Calculated properties

When PtCoGeSi in Pmn2₁ is calculated with MACE-MPA-0 (machine-learned potential), the cell volume per atom is 14.3 Å³/atom.
We ran PET-MAD-S 1.6 (machine-learned potential) on TaVCN in P-3m1 and found that its G_Hill is 188.7 GPa, its Hill-averaged Young's modulus is 455.5 GPa, its elastic stiffness coefficient c11 is 435.1 GPa, its elastic stiffness coefficient c12 is 54.72 GPa, its elastic stiffness coefficient c13 is 226.2 GPa and its elastic stiffness coefficient c33 is 581.7 GPa.